Crystal & Symmetry & Case & Theory & Remark & Result \\
\hline
amorphous SiO$_{2}$ with a methylated surface, used as a model of SiOCH, having 2.8 Si-CH$_{3}$ and 1.4 OH per square nanometer & - & RuO4 adsorbed on a full inhibitor layer of 1,3-dimethylimidazol-2-ylidene (bound by IMe + H* → C5H9N2*; 0.7 per nm²), lateral cell area: 1.45 nm² & transition-state theory on r2SCAN+rVV10 & not checked against measurements; one patch of a glass that a learned potential made; the slab may have a lower form; with estimated vibrations & Arrhenius activation energy of molecular desorption at 250 °C 0.38 eV; log10 of the desorption prefactor of the molecularly adsorbed species in s⁻¹ at 250 °C 15.4; log10[k$_{des}$,mol (s⁻¹)] at 150 °C 10.9; log10[k$_{des}$,mol (s⁻¹)] at 250 °C 11.8; log10[k$_{des}$,mol (s⁻¹)] at 350 °C 12.3 \\
initially bare NiSi(010) surface (Pnma, shortest axis b) at an adsorbed I coverage of 7.1 nm⁻² & - & reaction I(g) → I(surface), lateral cell area of 1.13 nm² & RPBE//r2SCAN+rVV10 & not checked against measurements; a rebuilt layer, which a real surface needn't reach; the starting surface has a lower form & avg. reaction energy, zero to current coverage -1.87 eV \\
MoO(OH)(a) → MoO(a) + OH(a) on the molybdenum (111) surface & - & - & harmonic transition-state theory on rev-vdW-DF2 & this method missed its lab check on barriers; no saddle was found on the path & log10(k$_{1}$/s⁻¹), forward step, T = 200 °C 7.6; log10(k$_{1}$/s⁻¹), forward step, T = 300 °C 8.9; log10(k$_{1}$/s⁻¹), forward step, T = 400 °C 9.9; log₁₀(k_−1/s⁻¹), reverse step, per site with θ = 1 for each reacting adsorbate, T = 300 °C 11.7 \\
bare TiN(100) slab & - & reaction Hacac → C5H7O2* + H* (by C-H scission, with the H going to the surface's N; Hacac = acetylacetone (enol)), 1.16 nm² supercell, gas pressure 10 Pa & transition-state theory on r2SCAN+rVV10 & this method missed its lab check on sticking probabilities; the product can fall back, so it assumes a further step that takes 1 s; with estimated vibrations & log10(net TOF / s⁻¹) at 150 °C, without competing reactions -9.7; log10(net TOF / s⁻¹) at 250 °C, without competing reactions -7.6; log10(net TOF / s⁻¹) at 350 °C, without competing reactions -6.2; log10(net TOF / s⁻¹) at 450 °C, without competing reactions -5.9 \\
boron solute at the Σ3[1$\bar{1}$0](111) symmetrical tilt grain boundary in body-centered cubic tungsten & - & 1 solute atom per 0.70 nm² & r2SCAN & not checked against measurements & free surface segregation energy E$_{seg}$ (bulk W interstitial reference, most stable site on either fracture surface, exothermic negative) -2.42 eV \\
ordered inverse spinel SnZn$_{2}$O$_{4}$ & P4$_{1}$22 & $\mathrm{Mg_{i}}$ center, Δμ$_{i}$ = 0 for all elements, relative to the elemental phases & rev-vdW-DF2 with HSE06 band edges & a lower state may be missing; the guest may have taken a host atom's site; not checked against measurements & midgap formation energy -3.14 eV; energetically most favorable charge state, Fermi level halfway between VBM and CBM 2 e \\
rutile TiO2 with 2 Al for Ti and 1 O vacancy in 16 formula units & - & lowest arrangement found, (001) film at +1% biaxial strain, space group Cm, the ideal rutile cell's axes a ≤ b, single domain at 0 K and fixed strain & r2SCAN+rVV10 with PBEsol's Born charges and ε∞ & this method missed its lab check; the rutile cell can't hold a distortion that may lower it; a very soft mode makes the permittivity uncertain normal to the film; functionals disagree over twofold along one direction; functionals disagree on whether it's polar; the cell is polar, so this may be a frozen ferroelectric's response; undoped rutile TiO2 comes out much too soft & minimum principal static relative permittivity 71.1; intermediate principal static relative permittivity 203; largest principal static dielectric constant 790 \\
monoclinic HfO2 & P21/c & Sn on Hf's site, neutral & r2SCAN & - & nearest-neighbor Sn–O distance 2.04 Å; radial force constant of the shortest Sn–O pair 9.1 eV/Å²; Sn–O distance to the 2nd nearest O atom 2.05 Å; radial Sn–O force constant k$_{r}$ (2nd closest neighbouring O atom) 8.2 eV/Å²; 3rd shortest Sn–O interatomic distance 2.11 Å; spring constant for stretching between tin and the 3rd closest oxygen atom 5.3 eV/Å² \\
amorphous Al$_{2}$O$_{3}$/amorphous In$_{3}$GaZn$_{2}$O$_{8}$ heterostructure & - & Zn atom (bonded to 4 O at 1.90 to 2.29 Å; 2.2 Å from the defect's centre; 3.3 Å into the amorphous In3GaZn2O8 from the interface) at an O vacancy (charge +2; 2.8 Å into the amorphous In3GaZn2O8 from the interface) in a stack & HSE06 & one small model of the interface; includes a wider rearrangement of the stack; atoms move off their sites & zinc partial atomic charge (IAO scheme, ground state) 1.51 e \\
acetic acid adsorbed on Si(100)-(2×1), with one F on each dimer atom & - & molecular adsorption, coverage 0.85 nm⁻² & HSE06-D3//r2SCAN+rVV10 & not checked against measurements; at best metastable, as a reacted form is lower in r2SCAN+rVV10 & adsorption energy E$_{ads}$ (negative = exothermic) -0.68 eV \\
gas-phase dissociative ionization e⁻ + GaMe3(OH2) → GaMe3 + H2O⁺ + 2 e⁻ & - & - & r2SCAN-D4//ωB97X-D3(BJ) & not checked against measurements & thermodynamic energy threshold E$_{thr}$ at 0 K 12.77 eV \\
diffusion of the interstitial O along the Σ3 (112)[1-10] symmetric tilt grain boundary in CsCl-type RhAl & - & - & r2SCAN & not checked against measurements & diffusion barrier along [1$\bar{1}$0] 1.44 eV; diffusion barrier along [11$\bar{1}$] 1.86 eV; lowest-direction migration energy relative to bulk 0.99 eV; migration barrier in the easiest direction minus the bulk's, plus the segregation energy -0.75 eV \\
GaN (wurtzite), Sc content 33.3% of cation sites & - & (0001) film, ε$_{xx}$ = ε$_{yy}$ = +3%, single SQS cell (Ga$_{32}$Sc$_{16}$N$_{48}$), single ferroelectric domain & PBEsol & the same calculation in r2SCAN+rVV10 missed its lab check & out-of-plane d$_{33}$,f of a substrate-clamped film 17.86 pm/V \\
metathesis reaction In(CH$_{3}$)$_{3}$ + SiH(CH$_{3}$)$_{3}$ → InH(CH$_{3}$)$_{2}$ + Si(CH$_{3}$)$_{4}$ in the gas phase & - & - & PW6B95-D3(BJ)//ωB97X-D3(BJ) & not checked against measurements & heat of reaction ΔH at 298 K -24.9 kJ mol⁻¹ \\
AlN & - & $\mathrm{H_{i}}$-$\mathrm{Sc_{Al}}$ pair, charge +1, Cs symmetry, local vibrational mode: the 2nd highest of 3, a bend or wag of H across its bond to N & HSE06 at r2SCAN's lattice & - & mode frequency (harmonic) 1000 cm-1 \\
AlN (wurtzite), La content 16.7% of cation sites & - & (0001) film, -3% biaxial strain, Al$_{40}$La$_{8}$N$_{48}$ SQS cell, homogeneous polarization switching via the h-BN-like structure & PBEsol & not checked against measurements & energy barrier for polarization reversal 480.4 meV per formula unit; ΔE between final and initial polarization states, E$_{final}$ − E$_{initial}$, with dopants kept on their original sites 9.9 meV per formula unit; spontaneous polarization P$_{s}$ (half the switched charge along c) 135.6 μC cm⁻² \\
gas-phase ion-pair formation e⁻ + LaCp2 → LaCp⁺ + Cp⁻ + e⁻ & - & - & ωB97M-V//ωB97X-D3(BJ) & not checked against measurements & thermodynamic energy threshold E$_{thr}$ at 0 K 7.23 eV \\
the reaction Ir(MeCp)(chd)* → Ir(chd)* + (MeCp)* on Ir(211) & - & chd: 1,3-cyclohexadiene & rev-vdW-DF2 & this method missed its lab check & energy barrier for the surface reaction from the adsorbed initial state 0.85 eV; transition-state energy referenced to the vapour-phase reactant -4.05 eV \\
clean Rh(111) & - & F atom (bonded to 3 Rh of the surface) of the adsorbed product of the step MoF6 → MoF5* + F*, surface concentration Γ = 1.01 nm⁻² & r2SCAN ΔSCF on r2SCAN+rVV10 geometries & its lab check passed, but had no case like this; the product may have lower forms & binding energy E$_{b}$ of the fluorine 1s level with respect to the Fermi energy after calibration to one experimental line 682.66 eV \\
amorphous In-Ga-Zn oxide (In:Ga:Zn = 1:3:6) & - & Zn atom (neighbours O at 1.90, 1.95, 1.97 and 2.10 Å; nearest metal Zn at 2.75 Å), defect-free, quenched sample 2 & HSE06 ΔSCF on r2SCAN geometries & not checked against measurements; a learned potential made the glass & Zn 2p core-level shift (CLS) from the mean Zn binding energy in the pristine film 0.01 eV \\
initially bare Au(100), after adsorbing 5.9 Br per nm² & - & reaction Br(g) → Br(surface), 1.34 nm² cell & RPBE//r2SCAN+rVV10 & r2SCAN+rVV10 missed its lab check & avg. reaction energy, zero to current coverage -1.79 eV \\
Ge & - & $\mathrm{Cu_{i}}$ center, q = +1 & HSE06 & rough, as an atom is too loosely held to be harmonic; rough, as it relaxed to another structure than r2SCAN's; that move may be an artifact of one k-point & radial force constant of the shortest Cu–Ge pair 2.8 eV/Å²; Cu–Ge stretching force constant for the 2nd to 4th nearest Ge atoms 2.2 eV/Å²; k$_{stretch}$(Cu–Ge) for the 5th–7th nearest Ge 0.8 eV/Å²; k$_{stretch}$(Cu–Ge) for the 8th–10th nearest Ge 0.7 eV/Å² \\
rutile TiO2 with 1 Si for Ti in 8 formula units & - & (001) film at 0% biaxial strain, space group C2/m, the ideal rutile cell's axes a ≤ b & PBEsol on r2SCAN+rVV10 geometries & not checked against measurements & mean Born dynamical charge of titanium in the a direction 5.90 e; avg. Ti Born effective charge (BEC, bb component) 5.90 e; avg. Ti Born effective charge (BEC, cc component) 7.21 e; mean Born dynamical charge of silicon in the a direction 4.70 e; avg. Si Born effective charge (BEC, bb component) 4.70 e; avg. Si Born effective charge (BEC, cc component) 5.33 e \\
amorphous-phase InGaZnO$_{4}$ & - & Zn atom (bonded to 4 O; to 5 O without the defect; 2.58 Å from the defect) at an O vacancy (charge +2; the missing O was bonded to 1 In and 3 Zn; nearest metals Zn at 2.0 Å, Zn at 2.1 Å, In at 2.3 Å, Zn at 2.6 Å and In at 3.2 Å) & r2SCAN & not checked against measurements; a learned potential made the glass; without the cell's charged background, about 0.2 eV higher per unit of positive charge; with the core hole its sign may differ & initial-state Zn 1s core-level binding energy shift relative to the Zn average in the defect-free film 0.14 eV; initial-state ΔBE(Zn 1s) vs. the same atom without the defect 0.07 eV \\
gas-phase reaction CH3CH2CHCH2 → CH2CHCH2 + CH3 & - & - & rev-vdW-DF2//PBE0-D3(BJ) & - & ΔH$_{rxn}$ at 298 K 301.7 kJ mol⁻¹ \\
reaction of adsorbed TiCl$_{4}$ with adsorbed AlH$_{2}$ to give adsorbed AlH$_{2}$Cl and adsorbed TiCl$_{3}$ on Al-terminated γ-TiAl(110) & - & - & rev-vdW-DF2 & this method puts whole depositions too far uphill; a bond is so stretched that an adsorbate may be little more than its pieces & reaction energy with each species adsorbed separately 0.00 eV \\
gas-phase reaction Ru(EtCp)(dmpd) + SiH(NH2)3 → RuH(dmpd) + Si(NH2)3(cyclo[C(CH2CH3)CHCHCHCH]) & - & second reactant: a molecular model of a hydride on nitride; surface modeled: silicon nitride; dmpd: 2,4-dimethylpentadienyl & PBE0-D3(BJ)//ωB97X-D3(BJ) & not checked against measurements; the saddle lies below the separated products; another of the model's groups binds in the highest saddle, which may lie too low & enthalpy of the singlet transition state relative to the separated reactants at 298 K 163.7 kJ mol⁻¹ \\
Ga-substituted rutile TiO$_{2}$ (8-f.u. supercell, 2 Ga_Ti, 1 oxygen vacancy) & - & lowest-energy arrangement considered, -2% biaxial epitaxial strain, (001) film, space group Cm, ideal rutile axes ordered a ≤ b, single-domain state at 0 K with strain held fixed & LDA & the same calculation in r2SCAN+rVV10 missed its lab check; functionals disagree on whether it's polar; undoped rutile TiO2 comes out much too soft & relative permittivity normal to the film between −1 and +1 MV/cm 52.0; P$_{ind}$ normal to the film (E = 1 MV/cm, stiffer sense) 4.45 μC cm⁻²; dielectric energy storage density under 1 MV/cm perpendicular to the film for the stiffer field sign 2.20 J/cm³ \\
β-Si3N4(0001) with 6.0 NH2 and 6.0 NH per nm², then modified (NH2 replaced by Cl: 0.7 per nm²) & - & recoil ejection of Cl from the surface, Cl knocked outward at 0° to the surface normal, starting 0.48 Å below the highest atom, 1 Cl-Si bond to the substrate, 1.50 nm² supercell at 0 K & PBEsol on r2SCAN geometries & not checked against measurements & neutral Cl removal energy at frozen geometry 5.19 eV \\
LuNi$_4$P$_2$ & P4$_2$/mnm, no. 136 & DFT-r2SCAN optimised crystal structure & r2SCAN + Boltzmann transport with a constant mean free path & this method missed its lab check; the bands' parts of the mean Hall coefficient nearly cancel, so unequal scattering could change even its sign & n$_{H}$(295 K) from the magnitude of the mean Hall coefficient 3.04 ×10²² cm⁻³; Hall mobility at 295 K divided by the mean free path in nm 1.24 cm²/Vs \\
decomposition of surface-bound BH$_{2}$OC(CH$_{3}$)(CHC(CH$_{3}$)(O)) to adsorbed acetylacetonate and adsorbed BH$_{2}$ on ruthenium (0001) & - & acac: acetylacetonate & rev-vdW-DF2 & - & length of the breaking B-O bond in the transition state 1.99 Å; ν‡ (magnitude of the imaginary frequency, fixed slab) 184 cm-1; q$_{Bader}$(ads) at the TS -1.03 e; ΔZPE‡ (forward) -0.06 eV \\
4H-SiC & - & $\mathrm{Sn_{C}}$ center, 4H structure, h site of the C sublattice, 1e20 uncharged defects per cm³, mean over all directions & PBEsol (partly with r2SCAN force constants) + T-matrix and Boltzmann transport & the same calculation in r2SCAN missed its lab check; from a small supercell, whose images affect the defect strongly & LTC at 300 K with the defect modelled solely by its mass difference ΔM 149 W/(m·K); κ$_{L}$ (300 K, defect IFC perturbation only) 255 W/(m·K) \\